Simulation summary

Calculations on TaMoIr4Co2 (No. 6) with BLYP (remark: doubtful: it includes the strain energy of another functional's geometry) yield a formation energy referenced to the Ama2 phases of TaIr2Co and MoIr2Co of -5.954 meV atom⁻¹.